First-principles data

| crystal | space group | theory | adsorption energy of CO by RPBE [eV] |
|---|---|---|---|
| trigonal CoCuGa3(11-20) slab | P-3m1 | RPBE | -1.56 |